| Crystal | Space group | Method | Result |
|---|---|---|---|
| ScY3C2S2 | P3m1, No. 156 | r2SCAN | electron density of states mass 0.92 m_e; effective density of conduction states at 300 K 2.2e+19 per cm³; distance to the next conduction band 0.48 eV; hole mass 0.52 m_e; hole density of states mass 0.79 m_e; effective density of valence states at 300 K 1.7e+19 per cm³ |
| C10H14Cl2F5N3Ti | C2/c | r2SCAN+rVV10 | electron density of states mass 14 m_e; effective density of conduction states at 300 K 1.3e+21 per cm³; distance to the next conduction band 0.00 eV; hole mass 3.9 m_e; hole density of states mass 6.4 m_e; effective density of valence states at 300 K 4e+20 per cm³ |
| MnMgO2 | P21/m, No. 11 | r2SCAN+U | electron density of states mass 0.35 m_e; effective density of conduction states at 300 K 5.2e+18 per cm³; distance to the next conduction band of its spin 1.08 eV; hole mass 4.2 m_e; hole density of states mass 8.6 m_e; effective density of valence states at 300 K 6.4e+20 per cm³ |
| Tl2LiRbCl8 | R32, No. 155 | r2SCAN+rVV10 | electron density of states mass 0.71 m_e; effective density of conduction states at 300 K 1.5e+19 per cm³; distance to the next conduction band 0.30 eV; hole mass 2.7 m_e; hole density of states mass 3.8 m_e; effective density of valence states at 300 K 1.8e+20 per cm³ |
| Rb2SeCl6 | Fm-3m, No. 225 | r2SCAN+rVV10 | electron density of states mass 1.4 m_e; effective density of conduction states at 300 K 4e+19 per cm³; distance to the next conduction band 1.00 eV; hole mass 2.3 m_e; hole density of states mass 8.9 m_e; effective density of valence states at 300 K 6.7e+20 per cm³ |
| NaBrO3 | P213 | r2SCAN | electron density of states mass 14 m_e; effective density of conduction states at 300 K 1.3e+21 per cm³; distance to the next conduction band 0.00 eV; hole mass 8.1 m_e; hole density of states mass 24 m_e; effective density of valence states at 300 K 2.9e+21 per cm³ |
| K3ClF2 | Immm | r2SCAN+rVV10 | electron density of states mass 0.53 m_e; effective density of conduction states at 300 K 9.7e+18 per cm³; distance to the next conduction band 1.97 eV; hole mass 2.4 m_e; hole density of states mass 5.1 m_e; effective density of valence states at 300 K 2.9e+20 per cm³ |
| CsRbB2F8 | R-3m, No. 166 | r2SCAN | electron density of states mass 0.57 m_e; effective density of conduction states at 300 K 1.1e+19 per cm³; distance to the next conduction band 1.58 eV; hole mass 26 m_e; hole density of states mass 31 m_e; effective density of valence states at 300 K 4.2e+21 per cm³ |